{"formula": "Ba2Te3", "sg": "P-1", "xc": "r2SCAN+rVV10", "splitting of the top two valence bands [eV]": 0.25}
{"formula": "IrRuZn", "sg": "I4mm", "xc": "r2SCAN meta-GGA", "C11 [GPa]": 483, "C12 [GPa]": 96.4, "C13 [GPa]": 160, "C33 [GPa]": 306, "C44 [GPa]": 99.9, "C66 [GPa]": 133}